Simulation summary

* bare Ge(100) p(2×2) surface with tilted dimers, surface Ge atom (bonded to 3 Ge, and to O of the adsorbate; 0.6 Å below the adsorbate-free surface's top heavy atom) beside intact adsorbed acetylacetone (enol), coverage 0.78 per nm²: r²SCAN+rVV10 d_min(Ge–Ge) 2.44 Å, upper end of the Ge–Ge bond-length range 2.48 Å, substrate–adsorbate bond distance d(Ge–O) 1.87 Å